First-principles data

At the r²SCAN with HSE06 band edges level, Nb_Zr in NaRhZrO₄ (space group Imma) shows a no. of unpaired electrons for defect charge +1 of 0.00, a no. of unpaired electrons for defect charge 0 of 1 and a no. of unpaired electrons for defect charge -1 of 0.00.